When a cadmium atom occupying a gallium lattice site in Y<sub>2</sub>Rh<sub>3</sub>GaGe<sub>4</sub> (P-4m2, tetragonal) (1 in 4) is calculated with r2SCAN, the substitutional energy is 0.46 eV.